Computed values

At the HSE level, the (100) surface of CaMgGa2Al (I-4m2) (8.5 Å film) shows a WF of 3.8 eV. According to rev-vdW-DF2, the PdBaGeSi₂ (100) surface (No. 107) (8.8 Å film) has a WF of 3.8 eV.